Computed values

Crystal	Symmetry	Functional	Hole conductivity effective mass (directional harmonic mean) [m_0]
K3LiO2	Pn-3m, cubic	r2SCAN+rVV10	4.071